First-principles data

Formula  Case  Functional  Remark  Result
amorphous In-Ga-Zn-O (In:Ga:Zn = 1:2:1)  Ga atom (bonded to 4 O at 1.85 to 1.87 Å), quenched sample no. 4, free of defects  LAK on r2SCAN geometries  such values missed their lab check; a learned potential made the glass  quadrupole coupling C_Q of ⁷¹Ga 8.0 MHz
hydrogen adatom on nitrogen-precovered rhodium (111) (6.0 × 10¹⁴ N atoms/cm²)  1.01 nm² surface supercell  rev-vdW-DF2  the layer rearranges into a lower form than its reference  shortest bond from adsorbate H to surface Rh 1.81 Å
reaction IrCp(CO)2(g) + 29/4 O2(g) → Ir(s) + 7 CO2(g) + 5/2 H2O(g)  -  optB88-vdW//rev-vdW-DF2  this method missed its lab check, putting depositions too far uphill  electronic reaction energy -31.60 eV; reaction free energy with each gas at 1 bar (200 °C) -31.84 eV; reaction free energy with each gas at 1 bar (300 °C) -31.93 eV; reaction free energy with each gas at 1 bar (400 °C) -32.04 eV
a single Cu adatom on Mo(110) with Ru in a quarter of its top layer  -  transition-state theory on PBEsol with r2SCAN+rVV10's prefactor  not checked against measurements; the added element's arrangement is assumed  rate per path of hopping in the easiest direction (25 °C) 430000 s⁻¹; rate per path of hopping in the easiest direction (100 °C) 9.1e+06 s⁻¹; rate per path of hopping in the easiest direction (250 °C) 3e+08 s⁻¹; rate per path of hopping in the easiest direction (400 °C) 2.1e+09 s⁻¹